First-principles data

Compound & Symmetry & Method & Energy above the hull (EAH) [meV per atom] & Cohesive energy per atom [eV/atom] & Volumetric mass density [g/cm³] \\
\hline
C$_{18}$H$_{26}$CuN$_4$O$_8$S$_2$ & P$\bar{1}$ & r2SCAN+rVV10 & 191 & 4.62 & 1.76 \\